Calculated properties

r2SCAN run on Sr2InIrO6 (P21/c) finished: O 2p electron count per atom (filled states) = 5.0, occupied O 2p band center relative to the valence band maximum = -3.45 eV
r²SCAN+rVV10 run on Sr5P8 (C2/m) finished: P 3p electron count per atom (filled states) = 4.1, occupied P 3p band center relative to the valence band maximum = -2.18 eV
r²SCAN+U run on GdNi2O4 (C2/c) finished: Gd 5d electron count per atom (filled states) = 1.2, occupied Gd 5d band center relative to the valence band maximum = -3.42 eV, Gd 4f electron count per atom (filled states) = 7.1, occupied Gd 4f band center relative to the valence band maximum = -2.81 eV, Ni 3d electron count per atom (filled states) = 8.1, occupied Ni 3d band center relative to the valence band maximum = -3.55 eV
r2SCAN run on Lu3Ru2Hg (P4/mmm) finished: Lu 5d electron count per atom (filled states) = 2.2, Lu 5d-band center vs. E_F (occupied states) = -2.10 eV, Lu 4f electron count per atom (filled states) = 14, Lu 4f-band center vs. E_F (occupied states) = -4.31 eV, Ru 4d electron count per atom (filled states) = 7.5, Ru 4d-band center vs. E_F (occupied states) = -1.77 eV
r²SCAN+rVV10 run on K4(Se2)(SeH)2 (C2/m) finished: K 3p electron count per atom (filled states) = 6.0, occupied K 3p band center relative to the valence band maximum = -14.15 eV, H 1s electron count per atom (filled states) = 0.6, occupied H 1s band center relative to the valence band maximum = -5.33 eV, Se 4p electron count per atom (filled states) = 4.9, occupied Se 4p band center relative to the valence band maximum = -2.26 eV
r2SCAN run on Mg4Sn5 (I4/mmm) finished: Sn 5s electron count per atom (filled states) = 1.8, Sn 5s-band center vs. E_F (occupied states) = -6.93 eV, Sn 5p electron count per atom (filled states) = 3.0, Sn 5p-band center vs. E_F (occupied states) = -3.10 eV
r2SCAN run on NbRh4Pt4 (I4/mmm) finished: Nb 4d electron count per atom (filled states) = 4.0, Nb 4d-band center vs. E_F (occupied states) = -3.52 eV, Rh 4d electron count per atom (filled states) = 8.2, Rh 4d-band center vs. E_F (occupied states) = -2.86 eV, Pt 5d electron count per atom (filled states) = 8.9, Pt 5d-band center vs. E_F (occupied states) = -3.73 eV
r2SCAN run on HfMo (Imma) finished: Hf 5d electron count per atom (filled states) = 2.9, Hf 5d-band center vs. E_F (occupied states) = -1.83 eV, Mo 4d electron count per atom (filled states) = 5.3, Mo 4d-band center vs. E_F (occupied states) = -1.90 eV
r²SCAN+rVV10 run on NpS2Cl2 (C2/m) finished: Np 6d electron count per atom (filled states) = 2.2, Np 5f electron count per atom (filled states) = 3.9, occupied Np 5f band center relative to the valence band maximum = -0.72 eV, S 3p electron count per atom (filled states) = 4.1, occupied S 3p band center relative to the valence band maximum = -2.81 eV, Cl 3p electron count per atom (filled states) = 5.3
r2SCAN run on TiMnPt2Ga2 (P-3m1) finished: Ga 4s electron count per atom (filled states) = 1.2, Ga 4s-band center vs. E_F (occupied states) = -7.43 eV, Ga 4p electron count per atom (filled states) = 2.5, Ga 4p-band center vs. E_F (occupied states) = -3.91 eV
r²SCAN+rVV10 run on C18H16MnN5O4 (P-1) finished: N 2p electron count per atom (filled states) = 3.3, occupied N 2p band center relative to the valence band maximum = -4.78 eV, H 1s electron count per atom (filled states) = 0.7, occupied H 1s band center relative to the valence band maximum = -6.27 eV
r2SCAN run on CaMgCdF6 (P42nm) finished: Cd 4d electron count per atom (filled states) = 10, occupied Cd 4d band center relative to the valence band maximum = -4.50 eV, F 2p electron count per atom (filled states) = 5.8, occupied F 2p band center relative to the valence band maximum = -1.47 eV